{"compound": "reaction Zr(MeCp)2* → Zr(cyclo[C(CH3)CHCCHCH])(MeCp)* + H* on Al-terminated D023-ZrAl3(110)", "method": "harmonic transition-state theory on r2SCAN+rVV10//rev-vdW-DF2", "remark": "the same calculation in rev-vdW-DF2 missed its lab check on barriers; the barrier may be too low, as DFT didn't follow the whole path", "log10 of the forward rate constant in s⁻¹ (200 °C)": 6.2, "log10 of the forward rate constant in s⁻¹ (300 °C)": 7.4, "log10 of the forward rate constant in s⁻¹ (400 °C)": 8.3}
{"compound": "Ge(100)-(2×1), with one OH and one H on each dimer, and every OH on the same side of the row", "system": "etch step (*Ge)2(*GeH)Ge(OH) + HF(g) → (*Ge)2(*GeH)GeF + H2O(g) (HF replacing OH), at the Ge that starts bonded to O at 1.80, Ge at 2.44, Ge at 2.45 and Ge at 2.52 Å, whose 1.80 Å bond breaks, 1.28 nm² cell", "method": "r2SCAN+rVV10", "Ge-F distance at the transition state (a bond that the reaction forms) [Å]": 2.32, "O-H distance at the transition state (a bond that the reaction forms) [Å]": 1.03, "F-H distance at the transition state (a bond that the reaction breaks) [Å]": 1.47, "Ge-O distance at the transition state (a bond that the reaction breaks) [Å]": 1.98, "lower bound on the transition state's imaginary frequency [cm-1]": 218}